First-principles data

*SiHCl → *SiCl + *H on t-MoSi₂(112) (tetragonal phase, Si-terminated) / rev-vdW-DF2 (remark: the barrier may be too low, as DFT didn't follow the whole path) / stretched Si-H bond length in the TS geometry (bond breaking): 1.98 Å / rigid-slab imaginary frequency at the first-order saddle point, given as a positive number: 425 cm-1 / net charge on the adsorbate at the saddle point (Bader partitioning): -0.33 e / ZPE correction to E_a,fwd: -0.06 eV
cyclo[CH(SiH₃)CHCHCHCH]_ads → cyclo[CH(SiH₂)CHCHCHCH]_ads + H_ads at the Co/Si-terminated CoSi₂(110) surface / rev-vdW-DF2 (remark: it probably has a faster way to split; DFT didn't follow the whole path) / stretched Si-H bond length in the TS geometry (bond breaking): 1.51 Å / rigid-slab imaginary frequency at the first-order saddle point, given as a positive number: 82 cm-1 / net charge on the adsorbate at the saddle point (Bader partitioning): -1.18 e / ZPE correction to E_a,fwd: 0.00 eV
breakup of surface-bound SiH₂Cl into surface-bound SiHCl and H fragments on (021)-oriented, Si-terminated C49 TiSi₂ (crystal axes chosen so that a < c < b) / rev-vdW-DF2 (remark: the barrier may be too low, as DFT didn't follow the whole path) / stretched Si-H bond length in the TS geometry (bond breaking): 2.23 Å / rigid-slab imaginary frequency at the first-order saddle point, given as a positive number: 311 cm-1 / net charge on the adsorbate at the saddle point (Bader partitioning): -0.71 e / ZPE correction to E_a,fwd: -0.08 eV
the reaction SiH4* → SiH3* + H* on Ni/Si-terminated NiSi(111) / rev-vdW-DF2 (remark: the saddle is mainly another motion than the bond's breaking) / stretched Si-H bond length in the TS geometry (bond breaking): 1.55 Å / rigid-slab imaginary frequency at the first-order saddle point, given as a positive number: 11 cm-1 / net charge on the adsorbate at the saddle point (Bader partitioning): 0.02 e / ZPE correction to E_a,fwd: 0.01 eV
the reaction SiH2I* → SiHI* + H* on Si-terminated PtSi(011) (axes b < a < c) / rev-vdW-DF2 / stretched Si-H bond length in the TS geometry (bond breaking): 1.91 Å / rigid-slab imaginary frequency at the first-order saddle point, given as a positive number: 43 cm-1 / net charge on the adsorbate at the saddle point (Bader partitioning): -0.12 e / ZPE correction to E_a,fwd: -0.06 eV